Calculated properties

formula; space group; system; functional; energy in LDA above the mixture of its competing phases [meV per atom]
LiNiN; Pmc21; compare: mixture; LDA against the same mixture; 107
ZnIr2Os3Si4; R-3m; compare: mixture; LDA against the same mixture relaxed again; 57
Fe7Ni8Ge8; F-43m; compare: mixture; LDA against the same mixture relaxed again; 264
NiHfB2; Cmcm; compare: mixture; LDA against the same mixture relaxed again; 53
BaFeO4; Pnma; compare: mixture; LDA against the same mixture relaxed again; -82
CaTaN2; Fd-3m; compare: mixture; LDA against the same mixture relaxed again; -64
BaNiGeO; P4/nmm; compare: mixture; LDA against the same mixture relaxed again; 61
YCa5Ge3; Imm2; compare: mixture; LDA against the same mixture relaxed again; 75
TiV2ZnC2; P63/mmc; compare: mixture; LDA against the same mixture relaxed again; 11
LaCs3F6; Ia-3; compare: mixture; LDA against the same mixture relaxed again; 65
LiRh3Ga2; P-3m1; compare: mixture; LDA against the same mixture relaxed again; -22
CuRuZrSc; P4/nmm; compare: mixture; LDA against the same mixture relaxed again; 46
SnGaTi2C; R3m; compare: mixture; LDA against the same mixture relaxed again; 21
CuPd3As8; R-3; compare: mixture; LDA against the same mixture relaxed again; 27
Bi5Sc9O5; P4/n; compare: mixture; LDA against the same mixture relaxed again; -7
Re3CrN2; Amm2; compare: mixture; LDA against the same mixture relaxed again; -60